Computed values

We ran r2SCAN+rVV10 on hexagonal N$_{2}$TeZr$_{2}$ (P6$_{3}$/mmc, #194) and found that its calculated E$_{gap}$ is 0.00 eV.
When triclinic Ag$_{8}$F$_{48}$Mn$_{7}$Po (P1, #1) is calculated with DFT (r2SCAN) (remark: the magnetic order is undecided), the maximum on-site magnetic moment is 2.37 μB, the J$_{s}$ is 0.18 T and the energy advantage of parallel spin alignment over the best alternative arrangement is -1 meV per magnetic atom.
When monoclinic Os$_{2}$P$_{2}$Yb (P2$_{1}$/m, #11) is calculated with DFT (r2SCAN), the average volume per atom is 18.2 Å³ per atom.
When monoclinic Si$_{6}$C$_{6}$H$_{7}$ (Cm, #8) is calculated with hybrid DFT (HSE06), the calculated E$_{gap}$ is 3.24 eV.
We ran DFT (r2SCAN) on rhombohedral Al$_{3}$NbScZr (R3m, #160) and found that its net magnetic moment μ is 0.00 μ_B/atom.
When hexagonal AsRbTe$_{2}$Y$_{2}$ (P6$_{3}$/mmc, #194) is calculated with hybrid DFT (HSE06), the calculated E$_{g}$^dir is 2.03 eV and the calculated energy gap including spin-orbit interaction is 0.62 eV.
When the (0001) surface of Ba4Sr4Ca4H5F19 (P3m1) is calculated with DFT (r2SCAN), the surface energy per unit area is 0.36 J/m^2.
When monoclinic F$_{4}$K$_{3}$O$_{2}$TiTl (Cm, #8) is calculated with r2SCAN+rVV10, the net magnetic moment μ is 0.00 μ_B/atom.